Calculations on isolated Sb atom on free-standing monolayer 1H-MoS₂ containing a tilt grain boundary of misorientation angle 21.8° made of 5- and 7-membered rings with Mo-Mo homoelemental bonds (where it lands) with r2SCAN+rVV10 yield a Bader charge of Sb of 0.84 e, a Hirshfeld moment of Sb of 0.00 μB, a net spin moment of 1 μB, a shortest Sb-S distance of 2.59 Å and a shortest Sb-Mo distance of 2.82 Å.
With r2SCAN on r2SCAN+rVV10 geometries, we obtain for a Sb atom (bonded to 3 C, and to 3 Cu of the surface) of intact adsorbed SbMe3 on clean Cu(111) (coverage 1.14 per nm²) a Bader charge of Sb (ground state) of 1.17 e, a Bader charge of Sb (with the core hole, counting its charge) of 1.12 e and an adsorbate's gain of Bader electrons with the core hole (which overstates the charge transfer) of 0.74.